Calculations on tetragonal PtRh4Ti5 [#123] with r2SCAN yield a ΔEf of -0.82 eV/atom.
With HSE06, we obtain for the (110) surface of Hf4ZrC5 [I4/mmm] (9.2 Å film) an electronic density of states near the Fermi level (within about 0.2 eV) of 0.102 states/eV per atom.
Calculations on a nanosheet of rhombohedral CdAt2 [#166] (2-layer slab) with MGGAC yield an average electron effective mass of 0.41 m₀.
With BEEF-vdW, we obtain for Ni substituting for Ir in RuIr [I41/amd] (1 in 16) an electronic density of states near the Fermi level (within about 0.4 eV) of 1.078 states/eV per atom.
Calculations on a (110)-oriented tetragonal CoIrMo2 surface [#123] (7.6 Å thick film) with r2SCAN yield a surface energy γ of 3.17 J/m^2.
With r2SCAN+D3(BJ), we obtain for substitutional P on the S site (site 4 of 5) in trigonal ordered ZrSnS2.5Se1.5 [#156] (substituted fraction x = 1/20) a substitution energy E_sub of 2.94 eV.
Calculations on a (10-10)-oriented trigonal Bi4Pt3Te2 surface [#157] (12.2 Å thick film) with HSE06 yield a work function φ of 4.76 eV.
With HSE12+SOC, we obtain for a (10-10)-oriented trigonal MgBa2F6 surface [#164] (19.9 Å thick film) (remark: doubtful: it includes the strain energy of another functional's geometry) a surface energy γ of 0.61 J/m^2.
Calculations on a (100)-oriented triclinic RbCl3 surface [#2] (16.5 Å thick film) with PBEsol yield a surface energy γ of 0.07 J/m^2.
Calculations on a neutral Nb vacancy (site 2 of 2) in TaNbP2 [C2] (36-atom cell, from the pure elements) with r2SCAN (remark: doubtful) yield a ΔEf of 4.70 eV.
Calculations on In2SeS [P1] with PBEsol+D3(BJ) yield a calculated electronic band gap of 1.08 eV.
Calculations on the (11-20) surface of BeCd3S2Te2 [R3m] (4.2 Å film) with SevenNet-l3i5 (machine-learned potential) yield a surface energy γ of 0.17 J/m^2.
Calculations on the (001) surface of CrPd4 [I4/m] (7.7 Å film) with MS1 (remark: not the ground state) yield an electronic density of states near the Fermi level (within about 0.2 eV) of 1.000 states/eV per atom, a spin polarisation near the Fermi level of 51.73 % and a maximum atom-resolved spin moment of 3.701 μ_B.
With r2SCAN, we obtain for substitutional H on the O site (4-fold site) in orthorhombic VYO3 [#62] (substituted fraction x = 1/24) a M_tot per cell of 17 μ_B and a maximum atom-resolved spin moment of 1.774 μ_B.
Calculations on MgZnGaAl2 [I4mm] with PBEsol yield an electronic density of states near the Fermi level (within about 0.4 eV) of 0.236 states/eV per atom.
With MACE-MPA-0 (machine-learned potential), we obtain for hexagonal In6CuSb2 [#189] a ΔEf of 0.04 eV/atom.